Calculated properties

formula	method	Ge-Br internuclear distance to the outgoing ligand in the undissociated reactant [Å]	total Wiberg-Mayer bond order to the dissociating ligand	relaxed bond force constant k_relaxed for the bond that dissociates [N/m]	Σq_Bader over the atoms of the leaving ligand, reactant state [e]	De (frozen fragment geometries) [kJ mol⁻¹]
gas-phase reaction GeCl3Br → GeCl3 + Br	PBE0-D3(BJ)	2.264	0.94	230	-0.40	323